Calculations on the gas-phase dissociative electron attachment e⁻ + Co(C2Me2)(CO)(NO) → Co(C2Me2)(CO)⁻ + NO (C2Me2: 2-butyne) with PBE0-D3(BJ)//ωB97X-D3(BJ) (remark: not checked against measurements; a ground state's spin is unsure) yield a thermochemical threshold energy at 0 K of 1.34 eV.
With PBEsol ΔSCF on r2SCAN+rVV10 geometries, we obtain for a C atom (bonded to 3 C and Ru; one of 2 alike) of intact adsorbed Ru(EtCp)2 on clean (-111)-oriented monoclinic HfO2 surface (at a coverage of 0.76/nm²) (remark: its lab check passed, but had no case like this) a core-level C 1s binding energy (from the vacuum level of the adsorbate-free surface, calibrated to one measured line) of 290.26 eV.
Calculations on the gas-phase reaction MoH6 + H2O → MoH5(OH) + H2 with PBE0-D3(BJ) (remark: not checked against measurements) yield a reaction enthalpy at 298 K of -146.8 kJ/mol and a reaction entropy at 298 K and 1 bar of -10 J/(mol K).
With binary-encounter-Bethe (BEB) theory on Hartree-Fock orbitals with an ωB97M-V threshold, we obtain for gaseous PhOMe (name: anisole) (remark: not checked against measurements) an electron-impact ionization rate coefficient (Maxwellian electrons, kT = 2 eV) of 6.1e-16 m³/s, an electron-impact ionization rate coefficient (Maxwellian electrons, kT = 3 eV) of 3.9e-15 m³/s, an electron-impact ionization rate coefficient (Maxwellian electrons, kT = 5 eV) of 2.2e-14 m³/s and an electron-impact ionization rate coefficient (Maxwellian electrons, kT = 10 eV) of 1.1e-13 m³/s.
With PBEsol ΔSCF on r2SCAN+rVV10 geometries, we obtain for a C atom (bonded to 3 H and Si; one of 3 alike) of intact adsorbed SiHMe3 on clean (0001)-oriented α-Al2O3 surface (at a coverage of 0.73/nm²) (remark: not checked against measurements; at best metastable, as a reacted form is lower) a core-level C 1s binding-energy shift (relative to C bonded to 3 H and Si in gaseous SiHMe3) of -0.36 eV.
With r2SCAN with semicore states, we obtain for an O atom (bonded to 2 In and 1 Ga at 1.87 to 2.12 Å) in amorphous phase of In-Ga-Zn-O with 3:1:2 cation stoichiometry (non-defective cell, melt-quench realization 6) (remark: such values missed their lab check; a learned potential made the glass) a quadrupole coupling C_Q of ¹⁷O of 4.63 MHz.
With HSE06 on r2SCAN+rVV10 geometries, we obtain for polar orthorhombic (Pca21) Hf0.5Zr0.5O2 with La on 6.25% of the cation sites and Ta on 6.25% of the cation sites (stress-free, one quasi-random Hf14Zr14La2Ta2O64 cell, uniform polarization reversal with oxygen crossing the cation planes, through Pbcm) a calculated band gap (at the transition state) of 5.1 eV.
With RPBE//rev-vdW-DF2, we obtain for the reaction Zr(N(CH3)2)2* + H* → Zr(N(CH3)2)* + HN(CH3)2* on Si-terminated ZrSi2(021) (axes c < a < b) (remark: this method puts whole depositions too far uphill) a reaction energy (each species adsorbed separately) of 0.16 eV.
Calculations on a C atom (bonded to 3 H and O) of intact adsorbed SiMe3(OMe) on pristine molybdenum (110) substrate (at a coverage of 0.89/nm²) with RPBE ΔSCF on r2SCAN+rVV10 geometries (remark: its lab check passed, but had no case like this) yield a core-level C 1s binding energy (from the Fermi level, calibrated to one measured line) of 286.47 eV.
With r2SCAN, we obtain for polar orthorhombic (Pca21) HfO2 with Al on 6.25% of the cation sites and compensating vacancies on 1.56% of the O sites (ε_biax = -1%, (111) film, one Hf30Al2O63 SQS, monodomain, axes: 1 long, 3 along P (P = 0 in fluorite)) (remark: not checked against measurements) an elastic constant C44 of 78 GPa, an elastic constant C55 of 57 GPa and an elastic constant C66 of 105 GPa.
With r2SCAN, we obtain for the 90° Shockley partial dislocation on the basal plane in GaN (P6_3mc, No. 186) (b = 1/3⟨1-100⟩, line direction ⟨11-20⟩, slip plane (0001), lowest-energy core structure found, dislocation dipole array with core separation 15 Å) (remark: not checked against measurements) a smallest bond angle (at the N core) of 96 degrees, a largest bond angle (at the N core) of 127 degrees, a lowest change in an atom's Voronoi volume from the bulk (at the N core) of -6.5 % and a highest change in an atom's Voronoi volume from the bulk (at the N core) of 10.9 %.
Calculations on gaseous BCl(PH3) (name: chloro(phosphine)boron) with PBE0-D3(BJ)//ωB97X-D3(BJ) (remark: a ground state's spin is unsure; the neutral has a lower form) yield an electronic energy of the triplet relative to the singlet of -0.09 eV.